DFT results

CrGe3Sm [P6_3/mmc, #194] was studied in r²SCAN, where its ρ × λ (worst axis) equals 106 ×10⁻¹⁶ Ω m².

Al2Pd3Zn2 [R-3m, #166] was studied in r²SCAN, where its ρ × λ (worst axis) equals 16.7 ×10⁻¹⁶ Ω m².

Within r²SCAN, Ca2Ga3Pd [P6_3/mmc, #194] is found to have a ρ × λ (worst axis) of 18.8 ×10⁻¹⁶ Ω m².

Within r²SCAN, Al14Sr13 [C2/m, #12] is found to have a ρ × λ (worst axis) of 89.8 ×10⁻¹⁶ Ω m² and a spin polarization of the current of -3 %.

Within r2SCAN+rVV10, PdSn4Se3 [Pm] is found to have a ρ × λ (worst axis) of 480 ×10⁻¹⁶ Ω m².

Y2PdAl [P4/mmm] was studied in r²SCAN, where its ρ × λ (worst axis) equals 16.9 ×10⁻¹⁶ Ω m².

NiSb2V [Pnma, #62] was studied in r²SCAN, where its ρ × λ (worst axis) equals 95.6 ×10⁻¹⁶ Ω m².

Within r²SCAN, Ca13In14 [C2/m] is found to have a ρ × λ (worst axis) of 80.8 ×10⁻¹⁶ Ω m².

Within r²SCAN, AlGeNi4 [Pmc2_1, #26] is found to have a ρ × λ (worst axis) of 31.8 ×10⁻¹⁶ Ω m².

C2InSZr4 [P-6m2, #187] was studied in r²SCAN, where its ρ × λ (worst axis) equals 72.0 ×10⁻¹⁶ Ω m².

MgRu2Si [Cmcm] was studied in r²SCAN, where its ρ × λ (worst axis) equals 37.8 ×10⁻¹⁶ Ω m².

Within r²SCAN, Cu6Ni [R-3m, #166] is found to have a ρ × λ (worst axis) of 9.10 ×10⁻¹⁶ Ω m².

Ga2SnZn2 [I4/mmm, #139] was studied in r²SCAN, where its ρ × λ (worst axis) equals 12.6 ×10⁻¹⁶ Ω m².

As2GaNi8 [C2/m, #12] was studied in r²SCAN, where its ρ × λ (worst axis) equals 15.1 ×10⁻¹⁶ Ω m².

As2BaIr2 [C2/c, #15] was studied in r²SCAN, where its ρ × λ (worst axis) equals 62.7 ×10⁻¹⁶ Ω m².

Ca2Rh4Sb3Zn [P-4m2, #115] was studied in r²SCAN, where its ρ × λ (worst axis) equals 22.5 ×10⁻¹⁶ Ω m².